First-principles data

- monoclinic Li$_{7}$W$_{5}$O$_{16}$ (lithium tungsten oxide) (Cm): r2SCAN+U+rVV10 ΔH$_{f}$ -2.19 eV atom⁻¹
- tetragonal CaSnO$_{3}$ (calcium tin oxide) (I4/mcm): r2SCAN ΔH$_{f}$ -2.43 eV atom⁻¹
- Ca3Co4Si4 (I-43m): r2SCAN ΔH$_{f}$ -0.51 eV atom⁻¹
- tetragonal SnCa$_{2}$SiAs$_{4}$ (I$\bar{4}$): r2SCAN+rVV10 ΔH$_{f}$ -0.65 eV atom⁻¹
- ScCu6Si2 (P4/mmm): r2SCAN ΔH$_{f}$ -0.26 eV atom⁻¹
- Ti6VO12 (P1): r2SCAN+U ΔH$_{f}$ -3.13 eV atom⁻¹
- Rh8Ir (I4/mmm): r2SCAN ΔH$_{f}$ -0.01 eV atom⁻¹
- rhombohedral Sc$_{2}$InS (scandium indium sulfide) (R$\bar{3}$m): r2SCAN+rVV10 ΔH$_{f}$ -1.34 eV atom⁻¹